At the transition-state theory on optB88-vdW//r2SCAN+rVV10 (no better than guessing on published processes) level, the initial uptake of HfCl4 after the inhibitor trimethoxy(propyl)silane (100 Pa; a layer with a one-molecule gap in each cell wherever it stays) on bare Pt(111) vs. a-SiO₂ (4.1 OH/nm²) (precursor at 10 Pa) (remark: r2SCAN+rVV10 missed its lab check on sticking probabilities; first steps on ideal surfaces, not a film's selectivity; one patch of a glass that a learned potential made; the slab has a lower form; this approach missed its lab check on selectivity; uptake on Pt(111) is rough) shows a log10 of the ratio of the uptake rate on Pt(111) to that on SiO₂ at 150 °C of 0.0.